Computed values

the gas-phase dissociative electron attachment e⁻ + BH3(NHMe2) → BH2(NHMe2) + H⁻ was studied in r2SCAN-D4//ωB97X-D3(BJ) (remark: not checked against measurements), where its thermochemical threshold energy at 0 K equals 3.42 eV.

Within r2SCAN-D4//ωB97X-D3(BJ), the gas-phase reaction e + SiH2FI → SiH2I + F⁺ + 2e (remark: not checked against measurements) is found to have a thermochemical threshold energy at 0 K of 23.76 eV.

Within B2GP-PLYP-D3(BJ)//ωB97X-D3(BJ), the dissociative attachment of a free electron to GeH4 (gas phase, products GeH3⁻ and H) (remark: not checked against measurements) is found to have a thermochemical threshold energy at 0 K of 2.00 eV.

Within B2GP-PLYP-D3(BJ)//ωB97X-D3(BJ), electron ionization of gaseous ZrCl2(OH) with neutral loss of ZrCl2 to leave OH⁺ and 2 free electrons (remark: not checked against measurements) is found to have a thermochemical threshold energy at 0 K of 18.65 eV.

the gas-phase dissociative ionization e⁻ + AlMe(nBu) → AlMe + nBu⁺ (rearranged) + 2 e⁻ was studied in B2GP-PLYP-D3(BJ)//ωB97X-D3(BJ) (remark: not checked against measurements), where its thermochemical threshold energy at 0 K equals 8.71 eV.

the dissociation of an isolated CF3CN molecule into CF2CN and F⁻ upon capture of a free electron (parent molecule: trifluoroacetonitrile) was studied in CCSD(T)//ωB97X-D3(BJ) (remark: not checked against measurements), where its thermochemical threshold energy at 0 K equals 1.73 eV.

the SiH2Br⁺ + Cl + 2e⁻ channel in electron ionization of gaseous SiH2ClBr was studied in B2GP-PLYP-D3(BJ)//ωB97X-D3(BJ) (remark: not checked against measurements), where its thermochemical threshold energy at 0 K equals 12.32 eV.

the electron-induced heterolytic cleavage RhF5 → RhF4⁺ + F⁻ in the gas phase was studied in B2GP-PLYP-D3(BJ)//ωB97X-D3(BJ) (remark: not checked against measurements; a ground state's spin is unsure), where its thermochemical threshold energy at 0 K equals 10.40 eV.

Within ωB97M-V//ωB97X-D3(BJ), the gas-phase dissociative ionization e⁻ + Hdmpd → dmpd + H⁺ + 2 e⁻ (parent molecule: 2,4-dimethyl-1,3-pentadiene, dmpd: 2,4-dimethylpentadienyl radical) is found to have a thermochemical threshold energy at 0 K of 17.02 eV.

the gas-phase dissociative ionization e⁻ + Ta(NEt)F3 → TaF3 + NEt⁺ (rearranged) + 2 e⁻ was studied in PBE0-D3(BJ)//ωB97X-D3(BJ) (remark: not checked against measurements), where its thermochemical threshold energy at 0 K equals 12.68 eV.

the gas-phase dissociative ionization e⁻ + MoCl5(NCO) → MoCl4(NCO)⁺ + Cl + 2 e⁻ was studied in B2GP-PLYP-D3(BJ)//ωB97X-D3(BJ) (remark: not checked against measurements), where its thermochemical threshold energy at 0 K equals 10.26 eV.

electron ionization of gaseous Bi(SiH3)2 with neutral loss of Bi(SiH3) to leave SiH3⁺ and 2 free electrons was studied in r2SCAN-D4//ωB97X-D3(BJ) (remark: not checked against measurements), where its thermochemical threshold energy at 0 K equals 10.20 eV.

Within B2GP-PLYP-D3(BJ)//ωB97X-D3(BJ), the gas-phase dissociative electron attachment e⁻ + HfI(NMe2)3 → HfI(NMe2)2⁻ + NMe2 (remark: not checked against measurements) is found to have a thermochemical threshold energy at 0 K of 3.85 eV.

Within r2SCAN-D4//ωB97X-D3(BJ), the gas-phase ion-pair formation e⁻ + SnMe3(dmae) → SnMe2(dmae)⁺ + CH3⁻ + e⁻ (dmae: 2-dimethylaminoethoxo) (remark: not checked against measurements) is found to have a thermochemical threshold energy at 0 K of 7.67 eV.

Within ωB97M-V//ωB97X-D3(BJ), the dissociative attachment of a free electron to IrOBr (gas phase, products IrO⁻ and Br) (remark: not checked against measurements) is found to have a thermochemical threshold energy at 0 K of 1.42 eV.

Within CCSD(T)//ωB97X-D3(BJ), gas-phase dissociative attachment (e + SeH(SiH3) → SiH3 + SeH⁻) (remark: not checked against measurements) is found to have a thermochemical threshold energy at 0 K of 1.06 eV.

the electron-induced heterolytic cleavage SbCl2Br → SbClBr⁺ + Cl⁻ in the gas phase was studied in ωB97M-V//ωB97X-D3(BJ) (remark: not checked against measurements), where its thermochemical threshold energy at 0 K equals 7.95 eV.

the electron-induced heterolytic dissociation HC3N → NCC⁻ + CH⁺ in the gas phase (parent molecule: cyanoacetylene) was studied in CCSD(T)//ωB97X-D3(BJ) (remark: not checked against measurements), where its thermochemical threshold energy at 0 K equals 17.03 eV.

the gas-phase ion-pair formation e⁻ + SnH2Et → SnHEt⁺ + H⁻ + e⁻ was studied in CCSD(T)//ωB97X-D3(BJ) (remark: not checked against measurements), where its thermochemical threshold energy at 0 K equals 9.23 eV.

the gas-phase dissociative electron attachment e⁻ + Ru(allyl) → Ru⁻ + allyl was studied in CCSD(T)//ωB97X-D3(BJ) (remark: not checked against measurements; some of this molecule's thresholds have a large triples correction; an atom's spin-orbit lowering may be too small), where its thermochemical threshold energy at 0 K equals 1.80 eV.

the CoCl2⁺ + Cl + 2e⁻ channel in electron ionization of gaseous CoCl3 was studied in CCSD(T)//ωB97X-D3(BJ) (remark: not checked against measurements), where its thermochemical threshold energy at 0 K equals 12.43 eV.

the electron-induced heterolytic dissociation Al(SiH3)Cl2 → AlCl2⁻ + SiH3⁺ in the gas phase was studied in ωB97M-V//ωB97X-D3(BJ) (remark: not checked against measurements), where its thermochemical threshold energy at 0 K equals 8.61 eV.

the gas-phase reaction e + SnH(OH)2 → Sn(OH)2 + H⁺ + 2e was studied in ωB97M-V//ωB97X-D3(BJ) (remark: not checked against measurements), where its thermochemical threshold energy at 0 K equals 14.36 eV.

electron-attachment-induced ligand dissociation of gaseous GaH3(thf) into GaH3⁻ and THF (thf: tetrahydrofuran) was studied in r2SCAN-D4//ωB97X-D3(BJ) (remark: not checked against measurements), where its thermochemical threshold energy at 0 K equals 0.29 eV.

the gas-phase ion-pair formation e⁻ + SiMe2(SiMe3) → SiMe(SiMe3)⁺ + CH3⁻ + e⁻ was studied in ωB97M-V//ωB97X-D3(BJ) (remark: not checked against measurements), where its thermochemical threshold energy at 0 K equals 9.76 eV.

Within B2GP-PLYP-D3(BJ)//ωB97X-D3(BJ), the SiF2Cl⁺ + F + 2e⁻ channel in electron ionization of gaseous SiF3Cl (remark: not checked against measurements) is found to have a thermochemical threshold energy at 0 K of 15.37 eV.

the gas-phase reaction e + CoF2 → CoF + F⁺ + 2e was studied in r2SCAN-D4//ωB97X-D3(BJ) (remark: not checked against measurements; a ground state's spin is unsure), where its thermochemical threshold energy at 0 K equals 22.84 eV.

gas-phase dissociative attachment (e + TiF4(AsH3) → AsH3 + TiF4⁻) was studied in r2SCAN-D4//ωB97X-D3(BJ) (remark: not checked against measurements), where its thermochemical threshold energy at 0 K equals -1.02 eV.

Within r2SCAN-D4//ωB97X-D3(BJ), the gas-phase dissociative electron attachment e⁻ + SnMe3(OMe) → SnMe2(OMe)⁻ + CH3 (remark: not checked against measurements) is found to have a thermochemical threshold energy at 0 K of 0.77 eV.

Within B2GP-PLYP-D3(BJ)//ωB97X-D3(BJ), e + Co(SiCl3)(CO)3 → SiCl3 + Co(CO)3+ + 2e (dissociative ionization, gas phase) (remark: not checked against measurements; the double hybrid and the other functionals disagree) is found to have a thermochemical threshold energy at 0 K of 10.93 eV.

the gas-phase dissociative electron attachment e⁻ + 1-C6H12 → CH2CHCH2CH2⁻ + C2H5 (parent molecule: 1-hexene) was studied in ωB97M-V//ωB97X-D3(BJ) (remark: not checked against measurements), where its thermochemical threshold energy at 0 K equals 3.59 eV.

the Co(CO)⁺ + H + 2e⁻ channel in electron ionization of gaseous CoH(CO) was studied in B2GP-PLYP-D3(BJ)//ωB97X-D3(BJ) (remark: not checked against measurements), where its thermochemical threshold energy at 0 K equals 9.85 eV.